Calculated properties

r2SCAN+SOC predicts that n-type conduction in orthorhombic CaBi<sub>2</sub>O<sub>4</sub> (Imma) has a Seebeck coefficient at 300 K (doping 1e+18 per cm³) of -547 μV/K, a Seebeck coefficient at 300 K (doping 1e+19 per cm³) of -352 μV/K, a Seebeck coefficient at 300 K (doping 1e+20 per cm³) of -177 μV/K and a Seebeck coefficient at 300 K (doping 1e+21 per cm³) of -56 μV/K.
HSE06+SOC gives hole-type charge carriers in rhombohedral YAuO<sub>2</sub> (R-3m) a Seebeck coefficient at 300 K (doping 1e+18 per cm³) of 735 μV/K, a Seebeck coefficient at 300 K (doping 1e+19 per cm³) of 537 μV/K, a Seebeck coefficient at 300 K (doping 1e+20 per cm³) of 342 μV/K and a Seebeck coefficient at 300 K (doping 1e+21 per cm³) of 164 μV/K.
r2SCAN+SOC gives hole-type charge carriers in orthorhombic AgInTeSe (I2<sub>1</sub>2<sub>1</sub>2<sub>1</sub>) (remark: The undoped crystal's own electrons and holes change the coefficient by 10 μV/K or more up to 10¹⁸ per cm³ at 600 K and up to 10¹⁹ at 900 K, and the second set's often at heavier doping and lower temperature too. Those values, of which some even have their sign reversed, hang on the gap, and on giving electrons and holes the same relaxation time. r2SCAN usually makes a gap too narrow. HSE06 gives these bands a gap of 0.81 eV) a Seebeck coefficient at 300 K (doping 1e+18 per cm³) of 466 μV/K, a Seebeck coefficient at 300 K (doping 1e+19 per cm³) of 280 μV/K, a Seebeck coefficient at 300 K (doping 1e+20 per cm³) of 125 μV/K and a Seebeck coefficient at 300 K (doping 1e+21 per cm³) of 42 μV/K.
r2SCAN+SOC predicts that holes in Lu2MgGe2 (P4/mbm) (remark: The undoped crystal's own electrons and holes change the coefficient by 10 μV/K or more up to 10²¹ per cm³ at 300 K, up to 10²¹ at 600 K and up to 10²¹ at 900 K, and the second set's often at heavier doping and lower temperature too. Those values hang on the overlap, and on giving electrons and holes the same relaxation time. r2SCAN can close a real gap. HSE06 gives these bands no gap) has a Seebeck coefficient at 300 K (doping 1e+18 per cm³) of 3 μV/K, a Seebeck coefficient at 300 K (doping 1e+19 per cm³) of 3 μV/K, a Seebeck coefficient at 300 K (doping 1e+20 per cm³) of 3 μV/K and a Seebeck coefficient at 300 K (doping 1e+21 per cm³) of 2 μV/K.